First-principles data

LDA on r2SCAN+rVV10 geometries run on isolated slab with 6 metal-atom layers built from bulk ferroelectric Pca21 Hf₀.₅Zr₀.₅O₂ in the (010) orientation, polar axis c, Hf and Zr in alternate planes, 2×1 cell, bare, doped with 1 Ge for Hf per 53 Å² cell, dopants in the second cation layer (remark: not checked against measurements) finished: dopant solution energy (source: rutile GeO₂, sink: monoclinic HfO₂) = -0.108 eV per Ge, change in the vacuum level difference across the slab relative to the undoped slab (surface closer to the dopants minus surface farther away) = 0.14 eV
LDA on r2SCAN+rVV10 geometries run on freestanding rutile-type TiO₂ (P42/mnm) nanosheet with (110) faces and a thickness of 6 cation layers, 2×1 cell, bare, doped with 1 Ge for Ti per 38 Å² cell, dopants in the outermost cation layer (remark: not checked against measurements) finished: solution energy (taking up rutile GeO2 and giving off rutile TiO2) = 0.280 eV per Ge, change in the vacuum level difference across the slab relative to the undoped slab (surface closer to the dopants minus surface farther away) = 0.02 eV
r2SCAN on r2SCAN+rVV10 geometries run on free-standing (101) slab of tetragonal (P42/nmc) ZrO₂ with 6 cation layers, indexed on a 3.6 × 3.6 × 5.2 Å cell, with 2 H2O taken up on each face, doped with 1 Ge for Zr per 45 Å² cell, dopants in the second cation layer (remark: not checked against measurements) finished: dopant solution energy (source: rutile GeO₂, sink: monoclinic ZrO₂) = 0.112 eV per Ge